DFT results

Pt2CuZn (space group I4/mmm) | r²SCAN | θ_D^el: 277.9 K
TiNi2Pd (space group P4/mmm) | PBEsol | θ_D^el: 484.6 K
GaAlBSb3 (space group Cm) | PBEsol | θ_D^el: 308.9 K
La3Cu (space group Pnma) | PET-OMat-S (machine-learned potential) | θ_D^el: 135.8 K
Hf3Ga3Al2 (space group Pmmm) | PBEsol | θ_D^el: 345.3 K
wurtzite cadmium telluride (space group P63mc) | r²SCAN | θ_D^el: 158.8 K [measured: CdTe (phase not stated): Debye temperature 158 K (bulk value)]
YGaN2 (space group P3m1) | PBEsol | θ_D^el: 371.3 K
PtPd2Ga (space group P4/mmm) | PBEsol | θ_D^el: 298.4 K
CuGa2Te4 (space group I-42m), initialized in the I-42m phase | PBEsol | θ_D^el: 179.8 K
TlLiZnS2 (space group I-4m2) | AM05 | θ_D^el: 220.4 K
Hf4Zr2InBi2 (space group Amm2) | PBEsol | θ_D^el: 230.6 K
monoclinic calcium acetylide-II | PBEsol | θ_D^el: 375.1 K
Al3Te2Se2 (space group C2/m), on the lattice of Sc3Te2Se2 | r²SCAN | θ_D^el: 229.7 K
IrPd2 (space group I4/mmm), at the lattice parameters of CoPd2 | PBEsol | θ_D^el: 400.8 K
AgZnBi (space group C2/m) | PBEsol | θ_D^el: 169.5 K
PbAg2SnS4 (space group Imma) | PET-MAD-S 1.6 (machine-learned potential) | θ_D^el: 175.3 K
Mg2InN (space group R-3m) | HSE06 | θ_D^el: 365.3 K
Cs2N3I (space group P4/mbm), at the lattice parameters of Cs2N3Br | PBEsol | θ_D^el: 173.5 K
HfNiSi2 (space group Cmcm) | r²SCAN | θ_D^el: 428.0 K
BAl3SbAs3 (space group P3m1) | r²SCAN | θ_D^el: 363.1 K
TiTaFePt (space group F-43m), on the lattice of TiTaFeCo | r²SCAN | θ_D^el: 278.2 K
Pd2AlGe (space group P21/c) | PBEsol | θ_D^el: 331.6 K
Sc6CN2 (space group C2/m) | PBEsol | θ_D^el: 539.4 K
LiVTe2 (space group P63/mmc) | PBEsol | θ_D^el: 285.2 K